At the r2SCAN meta-GGA level, a Ga atom (bonded to 4 O at 1.79 to 1.90 Å) (the lower in coupling of 2 such) in amorphous In-Ga-Zn oxide (In:Ga:Zn = 3:2:1) (defect-free, quenched sample 1) (remark: such values missed their lab check; a learned potential made the glass) shows a ⁷¹Ga NMR quadrupolar coupling parameter C_Q of -19.2 MHz and an asymmetry parameter η of the electric field gradient tensor of 0.79.
At the HSE06 on r2SCAN geometries level, a Ga atom (bonded to 5 O; 3.13 Å from the defect) at an O vacancy holding one H (charge -1; as H on metal; the missing O was bonded to 3 Ga; nearest metals Ga at 1.6 Å, Ga at 1.8 Å, Ga at 2.1 Å, Ga at 3.4 Å and Ga at 3.4 Å) in amorphous gallium zinc oxide with an atomic Ga:Zn ratio of 5:1 (remark: such values missed their lab check; a learned potential made the glass; metals trap two of the electrons, and in HSE06 such forms are almost never as stable as charge +1) shows a ⁷¹Ga NMR quadrupolar coupling parameter C_Q of 9.0 MHz.
According to r2SCAN meta-GGA, a Ga atom (bonded to 4 O; 3.17 Å from the defect) at an O vacancy holding two H (charge +2; as one H on metal and a hydroxyl; the missing O was bonded to 2 Ga and 1 Zn; nearest metals Ga at 1.8 Å, Zn at 1.9 Å, Ga at 2.0 Å, Ga at 3.2 Å and Ga at 3.4 Å) in amorphous In-Ga-Zn-O (In:Ga:Zn = 1:1:4) (remark: such values missed their lab check; a learned potential made the glass) has a ⁷¹Ga NMR quadrupolar coupling parameter C_Q of -8.1 MHz and an asymmetry parameter η of the electric field gradient tensor of 0.26.
According to HSE06 on r2SCAN geometries, a Ga atom (bonded to 5 O and 1 H; to 5 O without the defect; 2.10 Å from the defect) at an O vacancy holding one H (charge -1; as H on metal; the missing O was bonded to 1 In, 2 Ga and 1 Zn; nearest metals Zn at 1.5 Å, Ga at 1.8 Å, Ga at 2.1 Å, Zn at 2.6 Å and In at 3.6 Å) in amorphous In-Ga-Zn-O (In:Ga:Zn = 2:3:1) (remark: such values missed their lab check; a learned potential made the glass; metals trap two of the electrons, and in HSE06 such forms are almost never as stable as charge +1) has a ⁷¹Ga NMR quadrupolar coupling parameter C_Q of 21.6 MHz.
At the r2SCAN meta-GGA level, a Ga atom (bonded to 4 O at 1.77 to 1.89 Å) in a-InGaZnO4 obtained at a quenching rate of 270 K ps⁻¹ (melt-quench model no. 3, without defects) (remark: such values missed their lab check; a learned potential made the glass) shows a ⁷¹Ga NMR quadrupolar coupling parameter C_Q of -23.7 MHz and an asymmetry parameter η of the electric field gradient tensor of 0.39.
According to r2SCAN meta-GGA, a Ga atom (bonded to 4 O; 3.48 Å from the defect) at interstitial H (charge -1; as H on metal; nearest metals Zn at 1.5 Å, Ga at 2.1 Å, In at 3.3 Å, Zn at 3.4 Å and Ga at 3.5 Å) in amorphous In-Ga-Zn oxide (In:Ga:Zn = 1:2:1) (remark: such values missed their lab check; a learned potential made the glass; usually not the lowest form at this charge; includes a lasting rearrangement of the glass) has a ⁷¹Ga NMR quadrupolar coupling parameter C_Q of 26.7 MHz and an asymmetry parameter η of the electric field gradient tensor of 0.10.
At the HSE06 on r2SCAN geometries level, a Ga atom (neighbours O at 1.90, 1.90, 1.92 and 1.98 Å; H at 1.67 Å; nearest metal Ga at 2.74 Å; 1.67 Å from the defect) at an O vacancy holding two H (charge 0; as two H on metals; the missing O was bonded to 4 Ga; nearest metals Ga at 1.8 Å, Ga at 2.1 Å, Ga at 2.2 Å, Ga at 2.3 Å and Ga at 3.2 Å) in amorphous Ga2O3 (a-Ga2O3) (remark: such values missed their lab check; a learned potential made the glass) shows a ⁷¹Ga NMR quadrupolar coupling parameter C_Q of 12.6 MHz and an asymmetry parameter η of the electric field gradient tensor of 0.49.
At the LAK on r2SCAN geometries level, a Ga atom (neighbours O at 1.81, 1.84, 1.87 and 1.87 Å; nearest metal Ga at 3.10 Å; 3.6 Å from the defect) at an O vacancy (charge +2; the missing O was bonded to 1 In and 2 Ga; nearest metals Ga at 1.8 Å, Ga at 2.2 Å, In at 2.7 Å, Ga at 3.5 Å and Ga at 3.5 Å) in amorphous indium gallium oxide with an atomic In:Ga ratio of 1:2 (remark: such values missed their lab check; a learned potential made the glass; includes a lasting rearrangement of the glass) shows a ⁷¹Ga NMR quadrupolar coupling parameter C_Q of -11.0 MHz and an asymmetry parameter η of the electric field gradient tensor of 0.42.